First-principles data

DFT (PBE) predicts that a two-dimensional (2D) nanosheet of SnSSe (remark: doubtful) has an electron affinity χ of 5.4 eV.
DFT-LDA predicts that a two-dimensional (2D) nanosheet of HfSSe has an electron affinity χ of 5.4 eV.
DFT (PBEsol) gives a sheet of Cd2SSe (remark: doubtful) an electron affinity χ of 4.7 eV.
DFT (PBEsol) gives a two-dimensional (2D) nanosheet of PbSb$_{2}$Te$_{4}$ an electron affinity χ of 4.3 eV.
HSEsol predicts that a two-dimensional (2D) nanosheet of tin sulfide (SnS$_{2}$) has an electron affinity χ of 5.0 eV.
r2SCAN meta-GGA predicts that a two-dimensional (2D) nanosheet of platinum sulfide (PtS$_{2}$) (lattice fixed to that of PtSe$_{2}$) has an electron affinity χ of 4.9 eV.
r2SCAN meta-GGA gives a two-dimensional (2D) nanosheet of GeCrTe$_{3}$ (+2% in-plane biaxial strain) an electron affinity χ of 4.6 eV.
r2SCAN meta-GGA predicts that a two-dimensional (2D) nanosheet of cobalt niobium sulfide (CoNbS$_{4}$) has an electron affinity χ of 5.3 eV.